First-principles data

Task: estimate the HSE06+D3(BJ) result for AlSe2 [P-3m1] (remark: doubtful: it includes the strain energy of another functional's geometry).
Answer: formation energy -0.59 eV/atom

Q: What does DFT (PBEsol) give for CaMgAg3AuIn2 [R3m] (R3m order with 17% unlike pairs)?
A: The formation energy is -0.31 eV/atom.